Computed values

Task: estimate the DFT-r2SCAN result for orthorhombic Cu1 Sb1 Y2 in Amm2, no. 38.
Answer: volume 25 Å³ per atom